Simulation summary

As measured, SeO2 (selenolite, tetragonal, P42/mbc) has a density of 4.161 g/cm³ (299 K, X-ray diffraction). r²SCAN+rVV10 predicts that orthorhombic SeO₂ (Ama2) has a density of 4.41 g/cm³ and a cohesive energy of 3.55 eV/atom.
DFT-HSE06 predicts that rhombohedral U₄CPS₂ (R-3m) has a density of 10.70 g/cm³.